tantalum disilicide (P6_222, no. 180), substrate-free layer, 1.31 nm thick, parallel to the (0001) plane, 6-atomic-layer film with current flowing along [11-20] at 300 K | r2SCAN (remark: not checked against measurements) | ballistic conductance per width: 8.99 G₀/nm | ballistic conductance per cross-sectional area: 0.531 ×10¹⁵ S/m² | ratio to the bulk's ballistic conductance per area: 1.42 | ratio to the bulk's conductivity (at the same constant relaxation time): 1.11
zircon-type ZrSiO4, vacant Zr site, overall spin moment 1 μB when the defect charge is -1, 0 μB when it is -2 | r2SCAN (remark: one charge is never the lowest (negative U); from an extrapolated curve; such values missed their lab check) | relaxation energy (charge -1, from the geometry of charge -2): 0.60 eV | Huang Rhys factor (charge -1, from the geometry of charge -2): 13
C substituting for O, with H added, near the a-Al2O3/a-InGaZnO4 interface, in the amorphous InGaZnO4, 6.9 Å away from interface 1 | HSE06 (remark: one site in one model; its depth differs with its charge) | net spin moment (charge state +4): 1 μB | largest Hirshfeld spin of one atom, on C (charge state +4): 0.40 μB
breaking of the Ga-As bond in a cluster model of GaAs, Ga(OH)2(H2O)-AsH2, on reaction with HF in the aqueous phase, no added explicit waters, c(etchant) = 1 mol dm⁻³, path starting with coordination of the new group to the metal | B3LYP-D4/C-PCM (remark: this method missed its lab check; the metal has fewer neighbors than in many solids, so may react far more easily than its film; the metal may hold too few waters; ωB97M-V's barriers on metals are below measured ones) | Gibbs energy rise at 25 °C (between the two points that set ωB97M-V's barrier): 81.0 kJ/mol
organosilicate glass (SiCOH) with one methyl group to each Si (modelled as Si22C22O33H66), reaction Si-CH3 + H2S → Si-SH + CH4 of one molecule with one Si-CH3 bond, at one 1.84 Å bond picked as typical, with the attacked Si bonded to O at 1.62, O at 1.63, O at 1.63 and C at 1.84 Å, and the leaving C to 3 H and 1 Si at angles of 111°, 111° and 111° to the bond | r2SCAN+rVV10 (remark: the glass is a bond-switching model) | zero-point correction to the energy of the molecule beside the bond before it reacts (relative to the free gas and the empty glass): 0.06 eV | zero-point correction to the transition-state energy (relative to the free gas and the empty glass): 0.02 eV | zero-point correction to the reaction energy (from the free gas and the empty glass, with the by-product removed to the gas): 0.07 eV
Ir(100) surface carrying 3.4 adsorbed sulfur atoms per nm², with no termination before adsorption, in-plane supercell area: 1.18 nm2 | r2SCAN+rVV10 | mean Bader charge before the modification (surface Ir bonded to 1 S of the added atoms): -0.06 e | mean Bader charge after the modification (surface Ir bonded to 1 S of the added atoms): 0.04 e | mean length of the intact back bonds to Ir before the modification (surface Ir bonded to 1 S of the added atoms): 2.673 Å | mean length of the intact back bonds to Ir after the modification (surface Ir bonded to 1 S of the added atoms): 2.689 Å
H interstitial at SiO2/polar Al0.25Ga0.75N interfaces, 1.5 Å into amorphous SiO2 from interface 1 (metal-polar Al0.25Ga0.75N(0001)/SiO2), bonded to 1 O at charge +1 and to 1 Ga at charge -1 | HSE06 (remark: one site in one model) | net spin moment (charge state -1): 0.00 μB | length of the H atom's shortest bond, to Ga (charge state -1): 1.535 Å | intrinsic atomic orbital (IAO) charge of the H atom (charge state -1): -0.09 e
a-HfO2, initially bare, with O swapped for 2 Br at 0.8 nm⁻², recoil ejection of Hf from the surface, outward normal kick, Hf site with 5 Hf-O and 1 Hf-Br bonds to the surface, 1.65 Å down from the uppermost atom, 1.19 nm² surface cell at 0 K | RPBE on r2SCAN geometries (remark: not checked against measurements; a learned potential made the glass) | frozen-atom removal energy (to take neutral Hf far away with every atom frozen): 21.44 eV
the aqueous cleavage of the Mo-O bond of MoO2(OH)-OMoO2OH (a cluster model of MoO3) by HF2⁻, 4 further explicit waters, etchant at 1 mol/L, a path on which the metal first binds the new group | PBE0-D3(BJ)/SMD//B3LYP-D4 (remark: this method missed its lab check; the metal has fewer neighbors than in many solids, so may react far more easily than its film; the metal may hold too few waters; ωB97M-V's barriers on metals are below measured ones; forms with a further bridge, which can be much lower, were left out) | Gibbs energy barrier at 25 °C (largest rise from the reactants or any minimum reached first): 27.5 kJ/mol | log10 of the Eyring rate per bond in s⁻¹ (25 °C, 1 mol/L of etchant): 8.0
B-substituted GaN (P63mc, Ga-site dopant fraction 2.78%, dopant concentration 1.2×10²¹ cm⁻³), periodic dopants in charge state q = 0, undoped lattice parameters from r2SCAN, w/o SOC | r2SCAN (remark: not checked against measurements) | shift of the valence band edge on doping (aligned at the host's cores): 0.018 eV | spectral weight kept by the valence band edge: 96 % | share of the valence band edge on B: 0.1 % | shift of the conduction band edge on doping (aligned at the host's cores): -0.035 eV | spectral weight kept by the conduction band edge: 99 % | share of the conduction band edge on B: 0.9 %
decomposition of SiHCl3* to SiHCl2* + Cl* over silicon-terminated Mo3Si(110) with preadsorbed bromine (7.4 atoms/nm²), periodic surface cell of 1.35 square nanometres | RPBE//rev-vdW-DF2 (remark: the barrier may be too high, as the path starts above the reactants' lowest state; the layer rearranges into a higher form than its reference, and a lower one may exist; a lower path may have been missed; the reactant is unbound in this method, so this means little) | activation barrier from the adsorbed reactant: 3.43 eV
O-vacancy–N complex near the interface of non-crystalline Al2O3 on ZnO(11-20), in the amorphous Al2O3, 0.5 Å away from interface 1 | r2SCAN (remark: one site in one model; the glass itself may hold the carrier; includes a wider rearrangement of the stack; the same calculation in HSE06 missed its lab check) | transition level above valence band of ZnO (+1/0): 0.74 eV